Simulation summary

r²SCAN predicts that cubic Yb2C3 (space group I-43d) has a bare plasma frequency ω_pl of 1.44 eV, a Fermi-surface rms average of v_F of 1.51 ×10⁵ m/s and an interconnect figure of merit ρλ of 37.6 ×10⁻¹⁶ Ω m². r²SCAN predicts that trigonal Ti10BBi6 (space group P-31m) has a bare plasma frequency ω_pl of 1.81 eV, a Fermi-surface rms average of v_F of 1.94 ×10⁵ m/s, an interconnect figure of merit ρλ of 31.9 ×10⁻¹⁶ Ω m², a smallest intraband plasma frequency of 1.59 eV, a plasma frequency along the direction where it is highest of 2.20 eV and a ρ × λ (best axis) of 23.6 ×10⁻¹⁶ Ω m². r²SCAN predicts that tetragonal Y2IrCu3Ge4 (space group P-4m2) has a bare plasma frequency ω_pl of 4.46 eV, a Fermi-surface rms average of v_F of 6.30 ×10⁵ m/s, an interconnect figure of merit ρλ of 16.6 ×10⁻¹⁶ Ω m², a smallest intraband plasma frequency of 4.07 eV, a plasma frequency along the direction where it is highest of 4.65 eV and a ρ × λ (best axis) of 15.4 ×10⁻¹⁶ Ω m². r²SCAN predicts that tetragonal MgCo4Sn6 (space group I-42m) has a bare plasma frequency ω_pl of 2.79 eV, a Fermi-surface rms average of v_F of 3.57 ×10⁵ m/s, an interconnect figure of merit ρλ of 25.0 ×10⁻¹⁶ Ω m², a smallest intraband plasma frequency of 2.24 eV, a plasma frequency along the direction where it is highest of 3.03 eV and a ρ × λ (best axis) of 21.8 ×10⁻¹⁶ Ω m². r²SCAN predicts that FePt3 (space group Pmmn) has a bare plasma frequency ω_pl of 4.60 eV, a Fermi-surface rms average of v_F of 4.34 ×10⁵ m/s, an interconnect figure of merit ρλ of 12.4 ×10⁻¹⁶ Ω m², a smallest intraband plasma frequency of 4.23 eV, a plasma frequency along the direction where it is highest of 4.87 eV and a ρ × λ (best axis) of 11.8 ×10⁻¹⁶ Ω m². r²SCAN gives rhombohedral Ir3Zn2 (space group R-3m) a bare plasma frequency ω_pl of 5.19 eV, a Fermi-surface rms average of v_F of 6.03 ×10⁵ m/s, an interconnect figure of merit ρλ of 12.8 ×10⁻¹⁶ Ω m², a smallest intraband plasma frequency of 2.44 eV, a plasma frequency along the direction where it is highest of 6.11 eV and a ρ × λ (best axis) of 9.54 ×10⁻¹⁶ Ω m². r²SCAN gives Nb3VGa2C2 (space group P3m1) a bare plasma frequency ω_pl of 3.65 eV, a Fermi-surface rms average of v_F of 3.87 ×10⁵ m/s, an interconnect figure of merit ρλ of 16.0 ×10⁻¹⁶ Ω m², a smallest intraband plasma frequency of 2.08 eV, a plasma frequency along the direction where it is highest of 4.22 eV and a ρ × λ (best axis) of 12.6 ×10⁻¹⁶ Ω m². r²SCAN gives rhombohedral Ta4C3 (space group R3m) a bare plasma frequency ω_pl of 2.05 eV, a Fermi-surface rms average of v_F of 3.26 ×10⁵ m/s, an interconnect figure of merit ρλ of 41.2 ×10⁻¹⁶ Ω m², a smallest intraband plasma frequency of 1.79 eV, a plasma frequency along the direction where it is highest of 2.16 eV and a ρ × λ (best axis) of 35.6 ×10⁻¹⁶ Ω m². r²SCAN predicts that tetragonal CuAuSb (space group P4/nmm) has a bare plasma frequency ω_pl of 7.10 eV, a Fermi-surface rms average of v_F of 9.70 ×10⁵ m/s, an interconnect figure of merit ρλ of 10.1 ×10⁻¹⁶ Ω m², a smallest intraband plasma frequency of 6.56 eV, a plasma frequency along the direction where it is highest of 7.35 eV and a ρ × λ (best axis) of 9.70 ×10⁻¹⁶ Ω m². r²SCAN gives Sc2ZrRh4Zn (space group R-3m) a bare plasma frequency ω_pl of 3.43 eV, a Fermi-surface rms average of v_F of 5.21 ×10⁵ m/s, an interconnect figure of merit ρλ of 23.9 ×10⁻¹⁶ Ω m², a smallest intraband plasma frequency of 3.35 eV, a plasma frequency along the direction where it is highest of 3.46 eV and a ρ × λ (best axis) of 23.3 ×10⁻¹⁶ Ω m². r²SCAN predicts that orthorhombic La4Co2Ag (space group Cmcm) has a bare plasma frequency ω_pl of 2.15 eV, a Fermi-surface rms average of v_F of 2.44 ×10⁵ m/s, an interconnect figure of merit ρλ of 28.2 ×10⁻¹⁶ Ω m², a smallest intraband plasma frequency of 1.52 eV, a plasma frequency along the direction where it is highest of 2.74 eV and a ρ × λ (best axis) of 18.0 ×10⁻¹⁶ Ω m². r²SCAN predicts that hexagonal Sc3Hf2Sb3 (space group P63/mcm) has a bare plasma frequency ω_pl of 3.22 eV, a Fermi-surface rms average of v_F of 4.39 ×10⁵ m/s, an interconnect figure of merit ρλ of 22.1 ×10⁻¹⁶ Ω m², a smallest intraband plasma frequency of 2.70 eV, a plasma frequency along the direction where it is highest of 4.07 eV and a ρ × λ (best axis) of 15.4 ×10⁻¹⁶ Ω m². r²SCAN+rVV10 predicts that La4AsP2S (space group Imma) has a bare plasma frequency ω_pl of 3.37 eV, a Fermi-surface rms average of v_F of 6.83 ×10⁵ m/s, an interconnect figure of merit ρλ of 29.8 ×10⁻¹⁶ Ω m², a smallest intraband plasma frequency of 3.36 eV, a plasma frequency along the direction where it is highest of 3.38 eV and a ρ × λ (best axis) of 29.3 ×10⁻¹⁶ Ω m². r²SCAN gives hexagonal LuPdZn (space group P-62m) a bare plasma frequency ω_pl of 3.99 eV, a Fermi-surface rms average of v_F of 4.05 ×10⁵ m/s, an interconnect figure of merit ρλ of 14.8 ×10⁻¹⁶ Ω m², a smallest intraband plasma frequency of 3.49 eV, a plasma frequency along the direction where it is highest of 4.83 eV and a ρ × λ (best axis) of 9.59 ×10⁻¹⁶ Ω m². r²SCAN predicts that tetragonal W2Al5 (space group P4/mbm) has a bare plasma frequency ω_pl of 2.97 eV, a Fermi-surface rms average of v_F of 3.67 ×10⁵ m/s, an interconnect figure of merit ρλ of 22.2 ×10⁻¹⁶ Ω m², a smallest intraband plasma frequency of 2.90 eV, a plasma frequency along the direction where it is highest of 3.11 eV and a ρ × λ (best axis) of 21.2 ×10⁻¹⁶ Ω m². r²SCAN predicts that monoclinic Ca2Zn2Al (space group C2/m) has a bare plasma frequency ω_pl of 3.84 eV, a Fermi-surface rms average of v_F of 4.98 ×10⁵ m/s, an interconnect figure of merit ρλ of 17.6 ×10⁻¹⁶ Ω m², a smallest intraband plasma frequency of 2.82 eV, a plasma frequency along the direction where it is highest of 4.87 eV and a ρ × λ (best axis) of 11.1 ×10⁻¹⁶ Ω m². r²SCAN+U gives monoclinic Sr4CaYCu4Co2O14 (space group C2/m) a bare plasma frequency ω_pl of 1.33 eV, a Fermi-surface rms average of v_F of 1.85 ×10⁵ m/s, an interconnect figure of merit ρλ of 64.8 ×10⁻¹⁶ Ω m², a smallest intraband plasma frequency of 0.35 eV, a plasma frequency along the direction where it is highest of 1.62 eV and a ρ × λ (best axis) of 45.3 ×10⁻¹⁶ Ω m². r²SCAN gives Fe5Rh (space group P4/mmm) a bare plasma frequency ω_pl of 5.50 eV, a Fermi-surface rms average of v_F of 5.54 ×10⁵ m/s, an interconnect figure of merit ρλ of 11.2 ×10⁻¹⁶ Ω m², a smallest intraband plasma frequency of 5.33 eV, a plasma frequency along the direction where it is highest of 5.58 eV and a ρ × λ (best axis) of 10.2 ×10⁻¹⁶ Ω m². r²SCAN gives monoclinic Zr3Zn2Ga4 (space group C2/m) a bare plasma frequency ω_pl of 3.17 eV, a Fermi-surface rms average of v_F of 5.04 ×10⁵ m/s, an interconnect figure of merit ρλ of 26.1 ×10⁻¹⁶ Ω m², a smallest intraband plasma frequency of 2.41 eV, a plasma frequency along the direction where it is highest of 4.21 eV and a ρ × λ (best axis) of 16.0 ×10⁻¹⁶ Ω m². r²SCAN+rVV10 gives monoclinic In5Sn2Bi5 (space group C2/m) a bare plasma frequency ω_pl of 5.82 eV, a Fermi-surface rms average of v_F of 8.80 ×10⁵ m/s, an interconnect figure of merit ρλ of 13.6 ×10⁻¹⁶ Ω m², a smallest intraband plasma frequency of 5.37 eV, a plasma frequency along the direction where it is highest of 6.23 eV and a ρ × λ (best axis) of 12.4 ×10⁻¹⁶ Ω m². r²SCAN predicts that tetragonal Zr3Rh2 (space group P4/mmm) has a bare plasma frequency ω_pl of 4.16 eV, a Fermi-surface rms average of v_F of 4.07 ×10⁵ m/s, an interconnect figure of merit ρλ of 12.3 ×10⁻¹⁶ Ω m², a smallest intraband plasma frequency of 3.08 eV, a plasma frequency along the direction where it is highest of 4.60 eV and a ρ × λ (best axis) of 9.87 ×10⁻¹⁶ Ω m². r²SCAN gives orthorhombic Sr2ZnGa5 (space group Cmcm) a bare plasma frequency ω_pl of 3.42 eV, a Fermi-surface rms average of v_F of 5.91 ×10⁵ m/s, an interconnect figure of merit ρλ of 25.8 ×10⁻¹⁶ Ω m², a smallest intraband plasma frequency of 2.75 eV, a plasma frequency along the direction where it is highest of 3.90 eV and a ρ × λ (best axis) of 20.0 ×10⁻¹⁶ Ω m². r²SCAN predicts that tetragonal Ca2CuAu4Ga3 (space group P-4m2) has a bare plasma frequency ω_pl of 5.60 eV, a Fermi-surface rms average of v_F of 7.78 ×10⁵ m/s, an interconnect figure of merit ρλ of 12.6 ×10⁻¹⁶ Ω m², a smallest intraband plasma frequency of 4.67 eV, a plasma frequency along the direction where it is highest of 6.02 eV and a ρ × λ (best axis) of 10.6 ×10⁻¹⁶ Ω m². r²SCAN gives orthorhombic LaNi4Cu (space group Cmmm) a bare plasma frequency ω_pl of 3.62 eV, a Fermi-surface rms average of v_F of 3.12 ×10⁵ m/s, an interconnect figure of merit ρλ of 13.2 ×10⁻¹⁶ Ω m², a smallest intraband plasma frequency of 3.01 eV, a plasma frequency along the direction where it is highest of 4.11 eV and a ρ × λ (best axis) of 10.9 ×10⁻¹⁶ Ω m². r²SCAN gives tetragonal WPd6Cu (space group P4/mmm) a bare plasma frequency ω_pl of 3.15 eV, a Fermi-surface rms average of v_F of 3.43 ×10⁵ m/s, an interconnect figure of merit ρλ of 20.3 ×10⁻¹⁶ Ω m², a smallest intraband plasma frequency of 1.89 eV, a plasma frequency along the direction where it is highest of 3.62 eV and a ρ × λ (best axis) of 16.2 ×10⁻¹⁶ Ω m². r²SCAN gives tetragonal AgAu5Zn4 (space group P4/mmm) a bare plasma frequency ω_pl of 8.33 eV, a Fermi-surface rms average of v_F of 13.2 ×10⁵ m/s, an interconnect figure of merit ρλ of 9.61 ×10⁻¹⁶ Ω m², a smallest intraband plasma frequency of 7.65 eV, a plasma frequency along the direction where it is highest of 8.64 eV and a ρ × λ (best axis) of 8.74 ×10⁻¹⁶ Ω m². r²SCAN gives orthorhombic Ba5Ga2 (space group Ibam) a bare plasma frequency ω_pl of 0.64 eV, a Fermi-surface rms average of v_F of 1.65 ×10⁵ m/s, an interconnect figure of merit ρλ of 227 ×10⁻¹⁶ Ω m², a smallest intraband plasma frequency of 0.59 eV, a plasma frequency along the direction where it is highest of 0.67 eV and a ρ × λ (best axis) of 199 ×10⁻¹⁶ Ω m². r²SCAN+rVV10 predicts that rhombohedral La8SiSe4S3 (space group R-3m) has a bare plasma frequency ω_pl of 3.32 eV, a Fermi-surface rms average of v_F of 5.16 ×10⁵ m/s, an interconnect figure of merit ρλ of 24.4 ×10⁻¹⁶ Ω m², a smallest intraband plasma frequency of 2.78 eV, a plasma frequency along the direction where it is highest of 3.57 eV and a ρ × λ (best axis) of 21.4 ×10⁻¹⁶ Ω m². r²SCAN gives CuSn (space group Pnma) a bare plasma frequency ω_pl of 6.90 eV, a Fermi-surface rms average of v_F of 10.6 ×10⁵ m/s, an interconnect figure of merit ρλ of 11.5 ×10⁻¹⁶ Ω m², a smallest intraband plasma frequency of 5.81 eV, a plasma frequency along the direction where it is highest of 7.63 eV and a ρ × λ (best axis) of 9.66 ×10⁻¹⁶ Ω m². r²SCAN gives orthorhombic IrAl3 (space group Cmcm) a bare plasma frequency ω_pl of 3.91 eV, a Fermi-surface rms average of v_F of 6.74 ×10⁵ m/s, an interconnect figure of merit ρλ of 23.2 ×10⁻¹⁶ Ω m², a smallest intraband plasma frequency of 2.85 eV, a plasma frequency along the direction where it is highest of 4.67 eV and a ρ × λ (best axis) of 16.9 ×10⁻¹⁶ Ω m². r²SCAN predicts that monoclinic SrAu11Sn (space group C2/m) has a bare plasma frequency ω_pl of 4.86 eV, a Fermi-surface rms average of v_F of 8.27 ×10⁵ m/s, an interconnect figure of merit ρλ of 18.0 ×10⁻¹⁶ Ω m², a smallest intraband plasma frequency of 4.33 eV, a plasma frequency along the direction where it is highest of 5.32 eV and a ρ × λ (best axis) of 15.2 ×10⁻¹⁶ Ω m². r²SCAN+rVV10 gives trigonal PtAu2Sb6 (space group P-31m) a bare plasma frequency ω_pl of 4.23 eV, a Fermi-surface rms average of v_F of 6.61 ×10⁵ m/s, an interconnect figure of merit ρλ of 19.7 ×10⁻¹⁶ Ω m², a smallest intraband plasma frequency of 4.02 eV, a plasma frequency along the direction where it is highest of 4.34 eV and a ρ × λ (best axis) of 18.9 ×10⁻¹⁶ Ω m².